Computed values

compound & space group & case & theory & result & observed \\
\hline
stannite Cu$_2$ZnSiTe$_4$ & - & +1.5% biaxial strain in the (110) plane & PBEsol & strain-induced change in total energy 3.778 meV per atom; average in-plane stress (tensile positive) 1.560 GPa & - \\
Ti2VSSe5 & P3m1 & - & r2SCAN+SOC & magnetization M 0.12 μB/atom & - \\
C$_{12}$H$_4$F$_4$At$_2$O$_2$ & P$\bar{1}$, no. 2 & - & PET-MAD-S 1.6+D3(BJ) (machine-learned potential) & bulk elastic modulus 13 GPa & - \\
CdIrF$_6$ & R$\bar{3}$, no. 148 & on the lattice of HgIrF6 & TM & maximum atom-resolved spin moment 0.727 Bohr magnetons & - \\
NiCo6Ge & P-6m2 & +0.75% biaxial strain in the (0001) plane & PBEsol & DOS near E$_F$ (about ±0.2 eV) 1.138 states/eV per atom; spin polarisation near the Fermi level -69.75 %; maximum atom-resolved spin moment 1.478 Bohr magnetons; strain-induced change in total energy 1.751 meV per atom; average in-plane stress (tensile positive) 3.320 GPa & - \\
AgHS & Pmc2$_1$, no. 26 & - & PBEsol+D3(BJ) & hole effective mass m$_h$* harmonically averaged over directions 0.585 m_0 & - \\
Mn$_8$Ge & I4/mmm, no. 139 & -1.6% biaxial strain in the (001) plane & PET-OMat-S (machine-learned potential) & cell volume per atom 11.0 Å^3/atom & - \\
ScNi$_2$Cd & Fm$\bar{3}$m, no. 225 & - & revTPSS & E$_{form}$ -0.28 eV atom⁻¹ & - \\
TiAg$_2$Al$_5$ & I4/mmm, no. 139 & - & HSE06 & elastic stiffness coefficient c$_{33}$ 106.2 GPa; elastic stiffness coefficient c$_{44}$ 64.10 GPa; Poisson's ratio from the Hill-averaged bulk and shear moduli 0.274; aggregate compressional wave velocity V$_P$ 5.751 km s⁻¹; isotropic aggregate V$_S$ 3.211 km s⁻¹; Debye temperature derived from elastic moduli 421.0 K & - \\
Cd$_3$LaZr$_2$ & P4/mmm, no. 123 & on the lattice of Mg3LaZr2 & LDA & DOS near E$_F$ (about ±0.2 eV) 1.073 states/eV per atom & - \\
Ru$_2$Ge & P6$_3$/mmc, no. 194 & - & PBEsol+SOC & magnetization M 0.27 μB/atom & - \\
Xe (xenon) & P6$_3$/mmc, no. 194 & at 4 GPa & rev-vdW-DF2 & CBM effective mass 0.30 m_0 & - \\
Ti$_5$Sn$_3$ & P6$_3$/mcm, no. 193 & - & SOGGA & DOS near E$_F$ (about ±0.4 eV) 0.914 states/eV per atom & - \\
FePt$_2$Co & Pmmm, no. 47 & - & rVV10 & E$_{form}$ -0.12 eV atom⁻¹ & - \\
ScGe2BiTe5 & P3m1 & -1% biaxial strain in the (0001) plane & evGW0@r2SCAN & computed band-gap energy 0.95 eV & - \\
CaMgGe & P$\bar{6}$2m, no. 189 & +2.4% uniaxial strain along [0001], other dimensions held & HSE06 & computed minimum direct band gap 0.151 eV; median optical transition energy 2.413 eV & - \\
TaCoSi & P$\bar{4}$2m, no. 111 & - & PET-OMat-S (machine-learned potential) & E$_{form}$ -0.30 eV atom⁻¹ & - \\
Mo$_5$Al$_2$C$_2$N & R$\bar{3}$m, no. 166 & at 15 GPa & LDA & DOS near E$_F$ (about ±0.2 eV) 0.887 states/eV per atom & - \\
Sc$_4$TeSe$_5$ & C2, no. 5 & - & r2SCAN & hole effective mass m$_h$* harmonically averaged over directions 0.408 m_0 & - \\
SrTaO3 & I4/mcm & - & MS1 & computed band-gap energy 0.00 eV & - \\
NiPtAl$_{12}$ & P$\bar{1}$, no. 2 & - & r2SCAN & lattice parameter along the a axis 4.804 Å; cell length b 5.616 Å; unit-cell parameter c 8.680 Å; mass density 4.534 g/cm^3; mean distance to the closest neighbouring atom 2.653 Å; minimum distance from Ni to its nearest neighbors 2.579 Å & - \\
Ba4PTe2Br & I4/mmm & - & PBEsol & E$_{form}$ -1.68 eV atom⁻¹ & - \\
zinc-blende CdSe & F-43m & +2.4% biaxial strain in the (110) plane & HSE06 & mass density 5.332 g/cm^3; mean distance to the closest neighbouring atom 2.677 Å; minimum distance from Se to its nearest neighbors 2.677 Å; maximum first-shell bond length around selenium 2.696 Å; ε$_{zz}$ (z normal to the (110) plane) -2.154 % & unstrained CdSe (zincblende, F-43m): density = 5.67 g/cm³ \\
Cd$_3$Mg$_4$SSe$_6$ & Cm, no. 8 & - & HSE06 & computed minimum direct band gap 2.559 eV & - \\